Crystal  Symmetry  System  Method  Remark  Result
Ge (germanium)  -  gold hopping between interstitial positions, diamond-cubic, q=+1  r2SCAN  -  three-dimensional diffusion barrier 0.25 eV
InGaAs2  P-4m2  Na migration by the interstitial mechanism, ordered zinc-blende, charge +1  r2SCAN  -  migration barrier in the (0 0 1) plane 0.81 eV; upper limit on E_mig for 3D diffusion 0.95 eV
HfO2  -  Co migration by the interstitial mechanism, polar orthorhombic, charge 0, unpaired electrons: 1  r2SCAN  this method missed its lab check  migration barrier along [0 0 1] 1.56 eV
AlN (aluminium nitride)  -  sulfur hopping between interstitial positions, wurtzite, q=0  r2SCAN  this method missed its lab check  three-dimensional diffusion barrier 1.33 eV
ZrO2  -  Cl migration by the vacancy mechanism, monoclinic, on O's site, paired with a vacancy of O, charge +1  HSE06  At the highest saddle the closed shell isn't the lowest electronic state; this method missed its lab check  migration barrier in the (1 0 0) plane 2.64 eV
ZnS (zinc monosulfide)  -  hydrogen hopping between interstitial positions, zinc-blende, q=-1  HSE06  this method missed its lab check  three-dimensional diffusion barrier 1.09 eV
Mg2CdS3  Fdd2, #43  magnesium vacancy (V_Mg) diffusion, ion charge: 2, path: the easiest  r2SCAN on a learned potential's paths  -  E_mig 0.81 eV
SiC (carborundum)  -  arsenic hopping between interstitial positions, 3C, q=+1, unpaired electrons: 2  HSE06  If the spin changes on the way, to 0 unpaired electrons, the barrier in r2SCAN could be as low as 3.18 eV; If the spin changes on the way, to 0 unpaired electrons, the barrier in HSE06 could be as low as 3.10 eV; this method missed its lab check  three-dimensional diffusion barrier 3.33 eV
ZrN (zirconium(III) nitride)  Fm-3m, #225  boron hopping between interstitial positions, rock-salt  r2SCAN  -  three-dimensional migration energy 2.66 eV
Co  P63/mmc  Nb migration by the vacancy mechanism, hcp, on Co's site, paired with a vacancy of Co  r2SCAN  In r2SCAN this host's supercell distorts by itself, as its close-packed layers shift by about 0.02 Å into pairs, which gains about 0.3 eV  three-dimensional migration energy 0.97 eV; highest transition state energy for dopant hopping 0.29 eV; Q (diffusion) 2.55 eV
TiO2 (titanium(IV) oxide)  -  argon hopping between interstitial positions, anatase, q=0  RPA+ on HSE06's orbitals  this method missed its lab check  three-dimensional diffusion barrier 0.60 eV
Al2O3 (aluminum(III) oxide)  -  potassium hopping between interstitial positions, corundum, q=+1  RPA+ on r2SCAN's orbitals  this method missed its lab check  migration barrier in the (0 0 1) plane 2.73 eV